Q: What does DFT (r2SCAN) give for La$_{2}$Y$_{4}$Sn$_{3}$N$_{2}$ in I-4m2?
A: The D(E) averaged from about 0.4 eV below to about 0.4 eV above E$_{F}$ is 0.166 states/eV per atom and the ΔH$_{mix}$ relative to La$_{6}$Sn$_{3}$N$_{2}$ (I4/mmm) and Y$_{6}$Sn$_{3}$N$_{2}$ (I4/mmm) is 52.35 meV per atom.